C3H5ClN2O [P21/c, no. 14] by r²SCAN+rVV10 => bulk modulus 18 GPa
skutterudite LaCo4Sb12 by r²SCAN => calculated band gap 0.00 eV
Rb2ScNp3O12 [R-3m] by r²SCAN => formation energy -2.91 eV/atom
Rb2KIrH6 [Fm-3m, no. 225] by r²SCAN => elastic constant (C11) 50.5 GPa, elastic constant (C12) 15.8 GPa, elastic constant (C44) 17.0 GPa
Mg2RhGa6 [P-3m1, no. 164] by r²SCAN => absorption of a small sphere in water (400 to 700 nm) 11 μm²/μm³, absorption of a small sphere in water (700 to 1350 nm) 3.1 μm²/μm³
Nb4NiB [P4/mcc, no. 124] by r²SCAN => shear modulus 108 GPa, Young's modulus 278 GPa, Poisson ratio 0.28, density 8.35 g/cm³, hydrostatic bulk modulus 213 GPa, universal anisotropy index 0.05
Rb3NpTi2O8 [P-3m1, no. 164] by r²SCAN => formation energy -2.87 eV/atom
RbLuSe4 [P4/nbm, no. 125] by r²SCAN+rVV10 => volume 26.9 Å³/atom
ScCu2Al [Fm-3m, no. 225] by r²SCAN => mean Bader charge (Sc) 1.50 e, mean Bader charge (Cu) -1.15 e, mean Bader charge (Al) 0.81 e
YbIn2 [P63/mmc] by r²SCAN => interband ε2 (0.5 eV) 34, interband ε2 (0.75 eV) 25, interband ε2 (1 eV) 21, interband ε2 (1.25 eV) 27, interband ε2 (1.5 eV) 18, interband ε2 (2 eV) 50
V6NiSi [Pm-3, no. 200] by r²SCAN => absorption of a small sphere in water (400 to 700 nm) 11 μm²/μm³, absorption of a small sphere in water (700 to 1350 nm) 2.5 μm²/μm³
VCo6Ga [P4/mmm] by r²SCAN => permittivity at 633 nm (ε1) -5.8, permittivity at 633 nm (ε2) 37